β-silicon nitride, Cd incorporated on the Si sublattice (CdSi), overall spin moment 2 μB when the defect charge is 0, 1 μB when it is -1
functional: hybrid DFT (HSE06)
remark: the spin is unsure; from an extrapolated curve; such values missed their lab check
E<sub>rel</sub> (q = 0, from the q = -1 geometry): 0.53 eV
HR factor, q = 0, starting at the q = -1 geometry: 9.6

monoclinic HfO2 [P21/c], La on Hf's site next to a vacancy of O, on the O site with 3 Hf neighbours at a mean 2.08 Å, net spin 0 μB at charge +1 and 1 μB at charge 0
functional: HISS
remark: such values missed their lab check
E<sub>rel</sub> (q = +1, from the q = 0 geometry): 1.31 eV
HR factor, q = +1, starting at the q = 0 geometry: 42
ħω_eff, charge state q = +1, along the +1/0 configuration coordinate: 27 meV
E<sub>rel</sub> (q = 0, from the q = +1 geometry): 1.37 eV
HR factor, q = 0, starting at the q = +1 geometry: 40
ħω_eff, charge state q = 0, along the +1/0 configuration coordinate: 30 meV

wurtzite aluminum nitride [P6<sub>3</sub>mc], interstitial C (C<sub>i</sub>), spin magnetic moments of 1 and 0 μB in charge states -1 and -2, respectively, metastable in charge state -2
functional: DFT (r2SCAN)
remark: such values missed their lab check
E<sub>rel</sub> (q = -1, from the q = -2 geometry): 0.96 eV
HR factor, q = -1, starting at the q = -2 geometry: 26
ħω_eff, charge state q = -1, along the -1/-2 configuration coordinate: 32 meV
E<sub>rel</sub> (q = -2, from the q = -1 geometry): 1.04 eV
HR factor, q = -2, starting at the q = -1 geometry: 17
ħω_eff, charge state q = -2, along the -1/-2 configuration coordinate: 57 meV

diamond cubic silicon, Ge-vacancy complex (VSi–GeSi), overall spin moment 0 μB when the defect charge is +2, 1 μB when it is +1
functional: DFT (r2SCAN)
remark: one charge would lose its carrier to a band; such values missed their lab check
E<sub>rel</sub> (q = +2, from the q = +1 geometry): 0.07 eV
HR factor, q = +2, starting at the q = +1 geometry: 5.6
ħω_eff, charge state q = +2, along the +2/+1 configuration coordinate: 13 meV
E<sub>rel</sub> (q = +1, from the q = +2 geometry): 0.06 eV
HR factor, q = +1, starting at the q = +2 geometry: 4.3
ħω_eff, charge state q = +1, along the +2/+1 configuration coordinate: 13 meV